When Au on Ga's site in GaAl3P4 in P-43m (an ordered alloy) is calculated with DFT-r2SCAN, the QTAIM charge of the Au atom with the defect in the -1 charge state is -0.18 e and the QTAIM charge of the Au atom with the defect in the -2 charge state is -0.25 e.
When Au on Al's site in ScAl7N8 in Cm (an ordered alloy, on the 2a site with 4 N neighbours at a mean 1.91 Å) is calculated with DFT-r2SCAN (remark: this charge state isn't settled), the QTAIM charge of the Au atom with the defect in the +2 charge state is 0.85 e and the QTAIM charge of the Au atom with the defect in the 0 charge state is 0.48 e.